Calculated properties

* bare Mo(110), O atom (bonded to C, and to 2 Mo of the surface) of intact adsorbed CO, coverage 0.89 per nm²: r²SCAN on r²SCAN+rVV10 geometries initial-state Bader charge of O (no core hole) -1.19 e, q_Bader(O) with the core hole (hole charge included) -0.79 e, ΔN_Bader of the adsorbate (core-hole state minus ground state, overestimates charge transfer) 0.86